{"formula": "Cl5 Ir1 Ni1", "sg": "C2/c", "xc": "r2SCAN+U+rVV10", "E_f [eV/atom]": -0.83}
{"formula": "CaAl4As4S", "sg": "P3m1", "xc": "r²SCAN", "V/N [Å^3/atom]": 22.9}
{"formula": "Cu1 Na1 Ni3 O8", "sg": "R-3m", "case": "no spin", "xc": "r2SCAN+U", "V/N [Å^3/atom]": 12.0}
{"formula": "K8LiV4Mn3H24", "sg": "Pm-3m", "case": "(310) surface", "xc": "r2SCAN+rVV10", "surface energy [J m⁻²]": 0.69}
{"formula": "Ag1 Ir1", "sg": "P2/m", "case": "no spin", "xc": "r²SCAN", "V/N [Å^3/atom]": 15.7}
{"formula": "Cu1 Mn3 Po4", "sg": "I-42m", "xc": "r²SCAN", "magnetisation μ_0M computed with the r²SCAN functional [T]": 0.62}
{"formula": "N1 Ru1 Sc1", "sg": "P4/mmm", "xc": "r²SCAN", "V/N [Å^3/atom]": 12.3}
{"formula": "Ag1 As1 Ba1", "sg": "P6_3/mmc", "case": "(10-13) face", "xc": "r2SCAN+rVV10", "surface energy [J m⁻²]": 0.87}
{"formula": "WMnCo2", "sg": "F-43m", "xc": "r²SCAN", "calculated density [g/cm^3]": 11.76, "formation energy with respect to competing phases [meV atom⁻¹]": 304, "cohesion energy [eV/atom]": 4.97, "DOS(E_F) [per eV per atom]": 0.84}
{"formula": "Si2 Sm1 Tc2", "sg": "I4/mmm", "case": "no spin", "xc": "r²SCAN", "V/N [Å^3/atom]": 17.4}
{"formula": "Ba4 Co1 Fe1 N4", "sg": "Pnma", "xc": "r²SCAN", "E_f [eV/atom]": -0.64}
{"formula": "magnesium hexafluorosilicate", "sg": "R-3", "xc": "G0W0 with the Bethe-Salpeter equation (from r2SCAN)", "theoretical E_g^opt (G0W0+BSE) [eV]": 11.92, "lowest direct exciton energy (G0W0+BSE) [eV]": 11.92, "theoretical electron–hole binding energy counted in the optical gap E_opt [eV]": 1.83}
{"formula": "Al1 Se3 Ti1", "sg": "Pnma", "xc": "r2SCAN+rVV10", "calculated density [g/cm^3]": 4.30, "formation energy with respect to competing phases [meV atom⁻¹]": 35, "cohesion energy [eV/atom]": 4.50, "DOS(E_F) [per eV per atom]": 0.16}
{"formula": "O6 Os2 Ru1", "sg": "Pbcn", "xc": "r2SCAN+DMFT at 600 K, paramagnetic", "ratio of the DMFT effective mass to the band mass": 1.09, "electronic specific heat coefficient γ per formula unit from dynamical mean-field theory [mJ/(mol K²)]": 8.2, "largest DMFT instantaneous on-site magnetic moment (z component) [μ_B]": 1.33, "largest PM-state long-lived site magnetic moment along one axis calculated with DMFT [μ_B]": 0.17, "paramagnetic DMFT band gap [eV]": 0.0}
{"formula": "CuMnFeO4", "sg": "P4122", "xc": "PBE0", "theoretical direct band gap [eV]": 3.55, "calculated density [g/cm^3]": 5.27, "formation energy with respect to competing phases [meV atom⁻¹]": -17}
{"formula": "Ga2 Ge1 Te4", "sg": "P2_12_12_1", "xc": "r2SCAN+rVV10", "E_f [eV/atom]": -0.18}
{"formula": "Ba2 F7 La1", "sg": "Immm", "xc": "PBE0", "total magnetic moment per atom [Bohr magnetons per atom]": 0.00}
{"formula": "Hf2 N1 P1 S1", "sg": "R-3m", "xc": "r2SCAN+rVV10", "E_f [eV/atom]": -1.54}
{"formula": "bismuth zinc titanate", "sg": "Cm", "xc": "r2SCAN+D4", "total magnetic moment per atom [Bohr magnetons per atom]": 0.00}
{"formula": "Ni3AlSi2", "sg": "P6/mmm", "xc": "r²SCAN", "theoretical VBM–CBM gap [eV]": 0.00}
{"formula": "magnesium cyanamide", "sg": "I-42d", "xc": "r2SCAN, of the electrons alone, at long wavelengths", "refraction index": 1.667, "n_max − n_min": 0.325}
{"formula": "Bi1 In1 Se3", "sg": "P3", "case": "no spin", "xc": "r2SCAN+rVV10", "E_f [eV/atom]": -0.54}
{"formula": "Al1 Mn3 Nb2", "sg": "P6_3/mmc", "xc": "r2SCAN+rVV10", "E_f [eV/atom]": -0.20}
{"formula": "Cu2 Lu2 O7", "sg": "Fd-3m", "xc": "r2SCAN+U", "V/N [Å^3/atom]": 10.8}